HISS predicts that the (100) surface of In4GeS3 [Pmmn] (8.3 Å film) (remark: doubtful: this k-mesh is coarse for a metal) has a work function of 3.94 eV.

r2SCAN meta-GGA predicts that the (110) surface of AuSn [P4/mmm] (4.9 Å film) has a work function of 4.38 eV.

MS-PBEl gives TaNb2(001) [I4/mmm] (9.8 Å thick film) a work function of 3.51 eV.

HSE06 hybrid DFT predicts that UIr2Ge2(100) [P4/nmm] (6.2 Å thick film) (remark: not the ground state) has a work function of 4.25 eV.